First-principles data

- orthorhombic Ba3HfTi2O9 in Pmm2, No. 25, Pb-for-Ba substitution (PbBa) (site 1 of 2), 1 in every 6 substituted: r2SCAN+rVV10 substitution energy 4.5 eV
- cubic perovskite CsCaF3, neutral interstitial O (O_i), 35-atom supercell, referenced to the pure elements: DFT (PBE) formation energy 2.8 eV